Mg$_7$Ti$_9$N$_{16}$ (magnesium titanium nitride) in P$\bar{4}$2m; r2SCAN+DMFT at 600 K with no U on the anions; DMFT optical spectral weight below 0.5 eV relative to band theory 91 %; visible light transmittance of a 10 nm metal film (DMFT) 62 %; share of incident solar energy absorbed by a flat surface in DMFT 70 %; α$_{DMFT}$(λ = 5000 nm) 25.9 per μm; R(5000 nm) from DMFT 88 %; E$_g$ from paramagnetic DMFT optics 0.0 eV
VWO$_4$ (vanadium tungsten oxide) in Cmmm; r2SCAN+DMFT at 600 K with no U on the anions (remark: as a metal, which may be false); DMFT optical spectral weight below 0.5 eV relative to band theory 3 %; visible light transmittance of a 10 nm metal film (DMFT) 62 %; DMFT solar absorptance of a flat metal surface 78 %; α$_{DMFT}$(λ = 633 nm) 9.6 per μm; R(633 nm) from DMFT 24 %; paramagnetic band gap in the DMFT optical calculation 0.0 eV
Sc5Ti3N8 in R-3m; r2SCAN+DMFT at 600 K with no U on the anions; DMFT optical spectral weight below 0.5 eV relative to band theory 99 %; visible light transmittance of a 10 nm metal film (DMFT) 75 %; share of incident solar energy absorbed by a flat surface in DMFT 50 %; α$_{DMFT}$(λ = 5000 nm) 50.9 per μm; R(5000 nm) from DMFT 96 %; E$_g$ from paramagnetic DMFT optics 0.0 eV
LuNi$_7$O$_{12}$ (lutetium nickel oxide) in Im$\bar{3}$; r2SCAN+DMFT at 600 K with no U on the anions; DMFT optical spectral weight below 0.5 eV relative to band theory 104 %; visible light transmittance of a 10 nm metal film (DMFT) 46 %; share of incident solar energy absorbed by a flat surface in DMFT 60 %; α$_{DMFT}$(λ = 5000 nm) 27.6 per μm; R(5000 nm) from DMFT 88 %; E$_g$ from paramagnetic DMFT optics 0.0 eV